La2RuAlO6 [No. 123] by GGA-PBE => net magnetization 0.1 μB per atom
Mn3AlSi [No. 221], under 10 GPa by r2SCAN meta-GGA => net magnetization 1.9 μB per atom
Fe3Co2Ni [No. 123], -2.4% equibiaxial strain in (001) by AM05 => net magnetization 2.0 μB per atom
WRu2Co [No. 123], in the TaRu2Co lattice by GGA-PBEsol => net magnetization 0.0 μB per atom
HfFePd [No. 190] by GGA-PBE => net magnetization 0.7 μB per atom
TmZrSb [I4/mmm], +2.4% uniaxial strain along [110] by GGA-PBEsol => net magnetization 0.4 μB per atom
MnZn [No. 221] by r2SCAN meta-GGA => net magnetization 1.8 μB per atom
NaPdMnF6 [No. 102] by PBE+U => net magnetization 0.4 μB per atom
SrCo2O3 [No. 65], +1.6% (010) biaxial strain, out-of-plane dimension fixed by GGA-PBE => net magnetization 0.6 μB per atom
SrVSb2 [No. 139], in the SrVBi2 lattice by GGA-PBEsol => net magnetization 0.7 μB per atom
Li2VF5 [No. 15] by r2SCAN meta-GGA => net magnetization 0.2 μB per atom
Fe2PtNi9 [No. 123], +2% equibiaxial strain in (001) by GGA-PBE => net magnetization 0.9 μB per atom